Computed values

- C14H16N2OS [P2_1, monoclinic]: r²SCAN+rVV10 mean Bader basin volume (C) 10.3 Å³, mean Bader basin volume (H) 6.7 Å³, mean Bader basin volume (O) 11.9 Å³, mean Bader basin volume (N) 15.9 Å³, mean Bader basin volume (S) 25.6 Å³
- CoPaUS4 [P-1, triclinic]: r2SCAN mean Bader basin volume (Co) 12.6 Å³, mean Bader basin volume (Pa) 19.4 Å³, mean Bader basin volume (U) 20.6 Å³, mean Bader basin volume (S) 24.2 Å³